{"compound": "wurtzite AlN", "space_group": "P63mc", "system": "Sc on Al's site next to Si on Al's site, charge 0, spin 1/2, about C1 symmetry, nucleus: Al with 4 N at 1.87 to 1.90 Å, 5.29 Å from the atom with the most spin", "method": "HSE06", "remark": "the isotropic part lacks core polarization", "isotropic component of the aluminum-27 hyperfine interaction [MHz]": 25.4, "axial part b of the aluminum-27 hyperfine interaction (A∥ = A_iso + 2b) [MHz]": 0.87}
{"compound": "structurally amorphous Ti54N36O10", "system": "rapidly cooled from the melt, vibrations excluded", "method": "PBEsol + Kubo-Greenwood", "remark": "the same calculation in r2SCAN missed its lab check on glasses; one sample is partly crystalline; a learned potential made the glass", "residual resistivity ρ_0 [uOhm cm]": 241}
{"compound": "β-Si3N4", "space_group": "P63/m", "system": "C on N's site next to Mg on Si's site, charge 0, spin 1/2, on the N site with 3 Si at a mean 1.73 Å, about C1 symmetry, nucleus: Si with 3 N at 1.71 to 1.73 Å and 1 C at 1.91 Å, 1.91 Å from the atom with the most spin, the higher in isotropic coupling's size of 2 such", "method": "HSE06", "remark": "the isotropic part lacks core polarization", "²⁹Si isotropic hyperfine coupling constant [MHz]": 30.3, "axial component b of the ²⁹Si hyperfine tensor (A∥ = a + 2b) [MHz]": -1.95}
{"compound": "hydroxylated β-Ga2O3(010), with 5.8 terminal OH and 5.8 bridging OH per nm²", "system": "reaction O-SnMe(NMe2)2* + H2O → O-SnMe(NMe2)(OH)* + HNMe2 (co-reactant's ligand exchange; following O-H* + SnMe(NMe2)3 → O-SnMe(NMe2)2* + HNMe2; the grafted Sn is bonded to one O and one OH of the surface), 1.37 nm² cell", "method": "transition-state theory on r2SCAN+rVV10", "remark": "this method missed its lab check on barriers; a higher saddle may lie on the way; the barrier may be largely the molecule's release from another site", "log10 of the reaction rate per free site in s⁻¹ from the gas at 1 Torr and 100 °C": 1.7, "log10 of the reaction rate per free site in s⁻¹ from the gas at 1 Torr and 200 °C": 1.7, "log10 of the reaction rate per free site in s⁻¹ from the gas at 1 Torr and 300 °C": 1.6, "log10 of the reaction rate per free site in s⁻¹ from the gas at 1 Torr and 400 °C": 1.6, "base-10 logarithm of the rate constant (s⁻¹) at 100 °C, with the adsorbed state as the initial state": 2.2, "base-10 logarithm of the rate constant (s⁻¹) at 200 °C, with the adsorbed state as the initial state": 4.3}
{"compound": "rhombohedral lanthanum aluminum oxide", "space_group": "R-3c, #167", "system": "point defect Co_{Al}, μ_tot(q = 0) = 0 μB, μ_tot(q = -1) = 1 μB, q = -1 in a metastable atomic configuration", "method": "DD-r2SCAN + one-dimensional multiphonon theory with HSE06 coupling", "remark": "a lower electronic state was found; a real capture probably passes through an excited state; from an extrapolated curve; such values missed their lab check badly, and real capture can be far faster", "electron-capture cross section of the 0 charge state at 300 K, direct multiphonon process [cm²]": 3.4e-19}
{"compound": "As2Se3 in non-crystalline form", "system": "reaction As-Se + HCl → As-Cl + H-Se of one molecule with one As-Se bond, attack on the As of one AsSe3 unit, at a 2.43 Å bond selected for a low-lying TS and product, leaving Se shared by 2 As at an angle of 88°", "method": "PBE0-D3(BJ) on r2SCAN+rVV10 geometries", "remark": "barely checked against measurements; a learned potential made the glass; probably about 0.2 eV too low, to judge by coupled cluster on molecules; the highest of 2 saddles; a higher saddle may lie on the way", "TS energy (relative to the isolated molecule and bare glass) [eV]": 0.46, "E_TS − E(lowest state of the molecule beside the bond) [eV]": 0.59}
{"compound": "a shorted capacitor of wurtzite AlN (0001) between V(111) electrodes", "system": "8 cation planes thick, bcc V strained to fit the film, abrupt single-domain model", "method": "RPBE on r2SCAN+rVV10 geometries", "remark": "the same calculation in HSE06 missed its lab check; an electrode reconstructed", "electron barrier Φ_e at the interface with negative bound polarization charge [eV]": 2.28, "electron Schottky barrier height with polarization pointing toward the interface [eV]": 2.02, "hole SBH at the interface on the tail side of the polarization vector [eV]": 2.05, "Φ_p (P pointing toward the interface) [eV]": 2.31}
{"compound": "zirconium oxide", "space_group": "Pca21, #29", "system": "polar orthorhombic cell, lattice parameters b < c < a, [100] uniaxial tension, remaining stresses fully relaxed", "method": "r2SCAN", "tensile modulus at low strain [GPa]": 299}
{"compound": "a-In-Zn-O (cation ratio In:Zn = 1:5)", "system": "Zn atom (bonded to 4 O; to 5 O without the defect; 2.29 Å from the defect) at interstitial H (charge -1; as a hydroxyl; nearest metals Zn at 2.3 Å, Zn at 2.3 Å, Zn at 2.5 Å, Zn at 2.5 Å and In at 2.6 Å)", "method": "HSE06 on r2SCAN geometries", "remark": "such values missed their lab check; a learned potential made the glass; it may ionize in a larger cell; metals trap two of the electrons, and in HSE06 such forms are almost never as stable as charge +1; the sign means little, as η is near 1", "C_Q(⁶⁷Zn) [MHz]": -22.1}
{"compound": "bond scission in Al(CH3)3* to give Al(CH3)2* and CH3* on the Al3Sc(111) slab terminated by Al and Sc and precovered with scandium at 10.3 atoms/nm²", "system": "lateral cell area: 1.16 nm²", "method": "RPBE//rev-vdW-DF2", "remark": "this method puts whole depositions too far uphill; the surface itself rearranges; the program warned about an electronic state", "reaction energy with each species adsorbed separately [eV]": 0.05}
{"compound": "a-In-Ga-O (cation ratio In:Ga = 2:1)", "system": "O atom (neighbours In at 2.19 Å (which has 6 O), In at 2.20 Å (5 O), In at 2.25 Å (6 O), In at 2.30 Å (6 O); 2.02 Å from the defect) at an O vacancy (charge +2; the missing O was bonded to 2 In and 2 Ga; nearest metals Ga at 2.3 Å, Ga at 2.3 Å, In at 2.4 Å, In at 2.4 Å and In at 3.6 Å), broadening of 1 eV, energy axis shifted so the ZnO peak matches experiment", "method": "r2SCAN with half a core hole", "remark": "not checked against measurements; a learned potential made the glass", "cross section at the 1st of 2 maxima in the O K-edge NEXAFS spectrum [Mb]": 1.64, "O K-edge XAS intensity at the top of peak 2 of 2 (as a cross section) [Mb]": 0.87}
{"compound": "fully passivated Si(100)-2×1 with one OH on each dimer atom along one side of the row and one H on each along the other", "system": "those unreacted O-H bonds that were held in place (3 per cell) around the step O-H* + SiMe3(NMe2) → O-SiMe3* + HNMe2, A_cell = 1.2 nm²", "method": "finite-field PBEsol", "remark": "not checked against measurements; the product may have lower forms; each bond is taken as a local mode", "ΣI_IR of their stretches (after the step, E ∥ surface normal) [km/mol]": 47}
{"compound": "substitutional Ga on the As site near the interface of HfO2 on GaAs(110)", "system": "depth 5.2 Å into GaAs from interface 1 (top GaAs(110)/HfO2 interface), bonded to 4 Ga", "method": "HSE06", "remark": "one site in one model; its depth differs with its charge", "integrated spin density in charge state +2 [μ_B]": 0.00, "shortest interatomic distance from the Ga atom to a bonded neighbor, Ga, charge state +2 [angstrom]": 2.417, "IAO partial charge on Ga (charge state +2) [e]": 0.07}
{"compound": "an extra Pt atom in amorphous Al2O3", "system": "mean over cells' lowest sites", "method": "PBEsol on r2SCAN geometries", "remark": "not checked against measurements; a learned potential made the glass; inside a band", "E(+3/+2) - E_VBM [eV]": -0.37}
{"compound": "4H-carborundum", "space_group": "P63mc, #186", "system": "nearest-neighbor B_{C}–Mg_{Si} pair, 4H host, Si-sublattice h site and C-sublattice k site, 0 charge state, spin-1/2, near-C1 symmetry", "method": "DD-PBE0 on HSE06 geometries", "remark": "this charge is never the stable one", "net unpaired spin on all boron atoms combined [electrons]": 0.02, "net unpaired spin on all carbon atoms combined [electrons]": 0.90, "net unpaired spin on all magnesium atoms combined [electrons]": 0.04, "net unpaired spin on all silicon atoms combined [electrons]": 0.05}
{"compound": "W", "space_group": "Im-3m", "system": "La migration by the vacancy mechanism, on W's site, paired with a vacancy of W", "method": "RPBE on r2SCAN geometries", "remark": "not checked against measurements; may not be converged with the cell's size", "vacancy–solute binding energy, positive for attraction [eV]": 1.61}